Simulation summary

When an ordered monolayer of the phosphonic acid C12H24F3O3P (R-PO(OH)2 → RPO3H* + ½ H2, R = 12,12,12-trifluorododecyl) on bare (0001)-oriented ruthenium surface (coverage 3.17 molecules nm⁻², 1 per surface cell) is calculated with BEEF-vdW on rev-vdW-DF2 geometries (remark: not checked against measurements), the ΔE_rxn per molecule (vs uncoated surface + gas, negative if favourable) is -2.37 eV and the Φ_bare is 5.23 eV.

We ran hybrid DFT (HSE06) on a vacant O site with NH introduced, near the interface of amorphous HfO₂ on amorphous InGa₃Zn₂O₈ (0.7 Å into the a-InGa₃Zn₂O₈ from interface 1) (remark: one site in one model) and found that its net spin polarization N↑ − N↓ in charge state 0 is 0.00 Bohr magnetons.

We ran PBEsol (partly with r²SCAN force constants) + T-matrix and Boltzmann transport on Pt on C's site in 4H-SiC [P63mc] (4H polytype, quasi-cubic (k) C site, neutral, 1e20 defects/cm³) (remark: the same calculation in r2SCAN missed its lab check; from a small supercell, whose images affect the defect strongly) and found that its mean defect scattering rate of 2 THz phonons is 12 ns⁻¹, its mean defect scattering rate of 3 THz phonons is 1100 ns⁻¹, its mean defect scattering rate of 4 THz phonons is 140 ns⁻¹, its mean defect scattering rate of 6 THz phonons is 78 ns⁻¹, its mean defect scattering rate of 8 THz phonons is 120 ns⁻¹ and its mean defect scattering rate of 12 THz phonons is 150 ns⁻¹.

We ran LAK on tetragonal Zr₂Au₂In intermetallic [#127] (geometry optimized at the r²SCAN level) and found that its ρλ along the a axis at constant λ is 27.0 ×10⁻¹⁶ Ω m², its product of bulk resistivity and electron mean free path for current along c, with constant mean free path is 12.0 ×10⁻¹⁶ Ω m² and its resistivity × mean free path (constant MFP, based on direction-averaged conductivity) is 19.0 ×10⁻¹⁶ Ω m².

We ran rev-vdW-DF2 on CH₃ adsorbed on the Al/Rh termination of RhAl(110) (remark: this method missed its lab check on binding energies) and found that its harmonic-oscillator adsorption free energy at 10 Pa, 200 °C is -0.71 eV, its harmonic-oscillator adsorption free energy at 10 Pa, 300 °C is -0.47 eV and its harmonic-oscillator adsorption free energy at 10 Pa, 400 °C is -0.23 eV.

When gaseous LaCp (name: (cyclopentadienyl)lanthanum) is calculated with ωB97M-V//ωB97X-D3(BJ) (remark: a ground state's spin is unsure; spin-contaminated), the anion relaxation energy (E_relaxed − E_neutral geometry) is -0.02 eV.

We ran DFT (PBEsol) on the band of the antisymmetric C-H stretch of CH3 bonded to N (the higher in wavenumber of 2 such; 2 modes per cell) at the reacting site after the step N-H* + Hf(NEtMe)4 → N-Hf(NEtMe)3* + HNEtMe on (101) facet of SiO₂ (α-cristobalite) terminated by NH₂ at an areal density of 4.9 nm⁻² (cell area 1.6 nm²) (remark: one of several forms of this termination; the product may have lower forms) and found that its mean bond distance of the stretching bonds is 1.105 Å.

When the gas-phase dissociative ionization e⁻ + Si(GeH3)F3 → SiF3 + GeH3⁺ + 2 e⁻ is calculated with PBE0-D3(BJ)//ωB97X-D3(BJ) (remark: not checked against measurements), the thermodynamic threshold energy at 0 K is 11.32 eV.